DFT results

Ba2O6PbZr (Fm-3m, #225), biaxially strained by +2% in the (111) plane | PBEsol | cell parameter a: 8.520 Å | calculated density: 7.191 g/cm3 | mean NN distance: 2.271 Å | shortest Ba–neighbor distance in the first coordination shell: 2.968 Å | largest Ba–ligand distance in the first coordination shell: 3.047 Å | lattice strain Δd/d_0 of the (111) planes: -1.501 %
C6Co22Mg (Fm-3m, #225) | PBE | cell parameter a: 10.34 Å